DFT results

[PBE+D3(BJ)] trigonal GeSSe in P3m1, Ta_Ge, on 1 of 9 sublattice sites: calculated energy gap between occupied and unoccupied states = 0.000 eV
[r2SCAN+rVV10] trigonal ordered SnS1.5Se0.5 in P3m1, P_S (site 1 of 3), on 1 of 12 sublattice sites (remark: doubtful: the moment doesn't fit the electron count, so bands are partly filled on this k-mesh): calculated energy gap between occupied and unoccupied states = 0.000 eV